Simulation summary

a-InGaZnO4 model prepared by cooling at 3 K/ps, Zn atom (bonded to 4 O; 3.57 Å from the defect) at an O vacancy (charge 0; the missing O was bonded to 2 In and 1 Zn; nearest metals Zn at 1.6 Å, In at 1.9 Å, In at 1.9 Å, Ga at 3.3 Å and Zn at 3.6 Å) by DFT (r2SCAN) (remark: not checked against measurements; a learned potential made the glass; with the core hole its sign may differ) -> initial-state Zn 1s binding-energy shift (relative to its element's mean in the defect-free film) 0.54 eV, initial-state Zn 1s binding-energy shift (relative to the same atom without the defect) -0.01 eV